DFT results

r2SCAN run on Ta3GaSi5 in C2, (13-1) face finished: surface energy γ = 2.1 J/m2
r2SCAN run on Au3Ge2P4 in C2/c, (100) face finished: surface energy γ = 0.8 J/m2
r2SCAN run on WPt3 in Cm, (201) face finished: surface energy γ = 2.5 J/m2
r2SCAN run on Ca7BeMn8Te8O48 in P3, (10-11) face (remark: may be polar) finished: surface energy γ = 1.1 J/m2
r2SCAN run on LaY2Pt9 in R-3m, (10-11) face finished: surface energy γ = 1.7 J/m2
r2SCAN run on manganic oxide (Mn2O3) in Pbcn, (211) face finished: surface energy γ = 0.9 J/m2
r2SCAN run on CsAg7Bi8F32 in I4/mmm, (111) surface finished: surface energy γ = 0.3 J/m2
r2SCAN+rVV10 run on BaCa3Te2Se2 in P4/nmm, (112) surface finished: surface energy γ = 0.5 J/m2
r2SCAN+rVV10 run on silicon diiodide (SiI2) in P63/m, (10-10) face finished: surface energy γ = 0.1 J/m2
r2SCAN run on LiBa2HgPSF2 in P2221, (121) face (remark: may be polar) finished: surface energy γ = 0.5 J/m2
r2SCAN run on lanthanum aluminium oxide (LaAlO3) in I4/mcm, (100) face finished: surface energy γ = 1.5 J/m2
r2SCAN run on Ca2GaSi3 in Imm2, (110) face finished: surface energy γ = 0.8 J/m2